Calculated properties

NiPt₂Au in P4/mmm, tetragonal / r2SCAN / volume 14.8 Å³/atom
CrRuIr₆ in P4/mmm, tetragonal / r2SCAN / log moment slope with log volume 2.12 / hydrostatic bulk modulus 334 GPa
C24H20I2N4O10 in P-1 / r²SCAN+rVV10 / mean electron effective mass 6.30 m_e
Sr₂MgPt₄As₃ in P4̄m2, tetragonal / r2SCAN / states at the Fermi level per eV per atom of its element (Sr 4d) 0.35 / states at the Fermi level per eV per atom of its element (Pt 5d) 0.43 / states at the Fermi level per eV per atom of its element (As 4s) 0.066 / states at the Fermi level per eV per atom of its element (As 4p) 0.46